PET-MAD-S 1.6 (machine-learned potential) gives BaTiF6 in R-3m an energy of formation of -4.0 eV/atom.